Simulation summary

formula; space group; system; experiment; method; result
CoIBr; Cc; -; -; r²SCAN+U; ΔE_f -0.5 eV/atom
SiO2; P-4m2; -; SiO2 (phase not stated): band gap 8.8 eV (approximate value); PBE; calculated energy band gap 5.5 eV
tetragonal VSbO4; I41md; -; -; r²SCAN+U; bulk modulus B_0 217 GPa
RbBeAs; C2/m; -; -; r²SCAN+rVV10; ΔE_f -0.6 eV/atom
Ba2SiSe4; P21/m; -; density 4.9 g/cm³ (monoclinic, calculated from X-ray cell); HSEsol; "calculated minimum direct band gap 3.23 eV; density ρ 4.97 g/cm³; decomposition energy (negative if stable) -83 meV/atom"
cubic Hf-Ni-Ga compound HfNi4Ga3; Im-3m; -; -; r²SCAN; bulk modulus B_0 168 GPa
MgTiO3; R3; no spin; MgTiO3 (geikielite, R-3): band gap 3.7 eV; r²SCAN+U; calculated minimum direct band gap 3.32 eV
tetragonal lithium iron oxide LiFeO2; I-42d; transition: Néel; -; r²SCAN+U fit to orders; "Curie-Weiss temperature from energy mapping -1158 K; magnon bandwidth from energy mapping 115 meV; spin-wave speed c from a spin model fitted to the energies of magnetic orderings 38.6 km s⁻¹"
orthorhombic Au4K5O8F; Pmmm; -; -; r²SCAN; calculated minimum direct band gap 2.00 eV
Li2B2Se5; C2/c; -; -; r²SCAN; "density ρ 4.27 g/cm³; decomposition energy (negative if stable) -8 meV/atom; crystal binding energy relative to isolated atoms 3.74 eV/atom"
K2LuInBr6; Pc; -; -; r²SCAN+rVV10; average volume per atom 34 Å^3/atom
tetragonal hafnium osmium silicide HfOs2Si2; I4/mmm; -; -; r²SCAN; calculated energy band gap 0.0 eV